Computed values

crystal; symmetry; case; functional; remark; result
Pb2TiSnO6; Pmm2; +1% (010) biaxial strain; vdW-DF-cx; -; hole mass (harmonic mean over directions) 0.611 m_e
CdMnZnS3; Imm2; -1.5% (001) biaxial strain; DFT-PBEsol; doubtful; hole mass (harmonic mean over directions) 2.766 m_e
Cd6TeS3Se2; Cm; +1% biaxial strain in the (001) plane, other dimensions held; DFT-PBE; doubtful; hole mass (harmonic mean over directions) 0.244 m_e
Li4YSbO6; C2; -; DFT-PBEsol; -; hole mass (harmonic mean over directions) 1.681 m_e
PbCaSn2O6; I-42m; -; SCAN; doubtful; hole mass (harmonic mean over directions) 1.306 m_e
Hf2ZrTiO8; Cm; -3% (010) biaxial strain; GLLB-SC; doubtful; hole mass (harmonic mean over directions) 3.129 m_e
Cd2Zn6S7Se; P3m1; -; PW91; -; hole mass (harmonic mean over directions) 0.539 m_e
Y3Sc2InN6; P3m1; -; DFT-r2SCAN; -; "hole mass (harmonic mean over directions) 0.446 m_e; shear modulus (Hill average) 119.9 GPa; Young's modulus (Hill average) 295.2 GPa; elastic constant C11 356.4 GPa; elastic constant C12 104.7 GPa"
HfPtSe4; P2/m; -; r2SCAN+D3(BJ); -; hole mass (harmonic mean over directions) 0.380 m_e
InGa3TeSe3; P3m1; +3.6% shear strain between [1-100] and [11-20]; PBE+D3; doubtful: the gap is so narrow that the bands may be inverted; hole mass (harmonic mean over directions) 0.092 m_e
Li2HfWO6; C2; +0.8% uniaxial strain along [001]; DFT-PBE; doubtful; hole mass (harmonic mean over directions) 2.422 m_e
HfTiS4; P-4m2; -; DFT-PBEsol; doubtful: the gap is so narrow that the bands may be inverted; hole mass (harmonic mean over directions) 0.234 m_e
demicheleite-(Cl) (BiSCl); Pnma; at 3 GPa; DFT (LDA); -; hole mass (harmonic mean over directions) 0.598 m_e
SnOS; P213; -; r2SCAN+rVV10; -; hole mass (harmonic mean over directions) 1.378 m_e
Cu2InGaO4; C2/m; at 5 GPa; mBJ; doubtful; hole mass (harmonic mean over directions) 3.211 m_e
GeSi3; R3m; -; DFT-PBEsol; -; hole mass (harmonic mean over directions) 0.182 m_e